{"formula": "In6P2As3Sb", "sg": "P3m1", "case": "N substituting for P (site 1 of 2), 1 in 6", "xc": "HSE", "remark": "doubtful: it includes the strain energy of another functional's geometry", "substitution energy [eV]": 1.9}